{"formula": "spinel MgFe₂O₄", "xc": "r2SCAN+U", "frequency of the highest phonon mode [1/cm]": 671, "mean phonon frequency [1/cm]": 371, "Debye temp. (from avg. phonon frequency) [K]": 712, "widest gap in the phonon density of states [1/cm]": 7, "zero-point energy [meV/atom]": 69.0, "cV(298 K) [J/(g K)]": 0.662}
{"formula": "YCoTeO6", "sg": "P-31c", "case": "at 600 K", "xc": "r2SCAN+U", "50% thermal conductivity accumulation frequency at 100 nm grain size [1/cm]": 99, "90% thermal conductivity accumulation frequency at 100 nm grain size [1/cm]": 262}
{"formula": "Sr₉As₄S₁₅", "sg": "R3m", "xc": "r2SCAN and r2SCAN+rVV10", "remark": "signs depend on the cell's orientation", "linear electro-optic coefficient r33 [pm/V]": 6.77, "linear electro-optic coefficient r51 [pm/V]": 1.71, "linear electro-optic coefficient r13 [pm/V]": 1.40, "linear electro-optic coefficient r22 [pm/V]": 0.36}
{"formula": "InSbSe₃", "sg": "Cmc2₁", "case": "p-type conduction", "xc": "HSE06 + spin-orbit coupling", "maximum S²σ/τ at 300 K [×10¹⁰ W/(m K² s)]": 10, "maximum S²σ/τ at 600 K [×10¹⁰ W/(m K² s)]": 28, "maximum S²σ/τ at 900 K [×10¹⁰ W/(m K² s)]": 42}